DFT results

[PBE] GeBi2Te4, two-dimensional structure: computed band-gap energy = 0.33 eV
[SCAN] wurtzite InN (P6_3mc, hexagonal) (remark: doubtful: so small a gap may close between the k-points): computed band-gap energy = 0.02 eV [experiment: band gap = 0.7 eV (300 K, direct)]